Calculated properties

| Formula | Symmetry | System | Theory | Remark | Result |
|---|---|---|---|---|---|
| Cu1 Hg2 In1 Se4 | Cm | (010) slab, 10.5 Å film | HSE | - | CBM depth below vacuum 4.3 eV |
| Hf2 S2 Se4 Ta1 | P3m1 | neutral selenium-site vacancy (site 4 of 4), 36-atom cell | HISS | - | average DOS within approximately ±0.4 eV of the Fermi level 0.082 states/eV per atom |
| Ag1 Mn1 S4 Zn2 | I-42m | substitutional indium impurity at the zinc site, 1 in 8 | AM05 | - | average DOS within approximately ±0.4 eV of the Fermi level 0.280 states/eV per atom; near-EF spin polarization 97.58 %; total spin moment per cell 17 μB; largest local magnetic moment (spin contribution) 3.865 μB |
| ordered Si2Se0.75S0.25 | Cm | - | r²SCAN+rVV10 | - | density 3.046 g/cc; nearest-neighbor distance averaged over all atoms 2.278 Å; unit-cell parameter a 7.800 Å; b lattice parameter 7.141 Å; lattice parameter c 9.858 Å; cell angle beta (conventional cell) 101.4 degrees |
| TiSi | Cmmm | (100) surface, 5.4 Å film | r²SCAN+rVV10 | - | work function 4.0 eV |
| Nb4W5 | I4/mmm | (100) surface, 4.8 Å film | LDA | doubtful: it includes the strain energy of another functional's geometry | specific surface energy 4.1 J m⁻² |
| NiAuSn3 | P21/c | (110) surface, 9.2 Å film | GGA-PBEsol | - | average DOS within approximately ±0.2 eV of the Fermi level 0.395 states/eV per atom |
| La3 Rh1 Se2 | I4/mmm | (110) slab, 12.1 Å film | r²SCAN | - | average DOS within approximately ±0.2 eV of the Fermi level 0.565 states/eV per atom |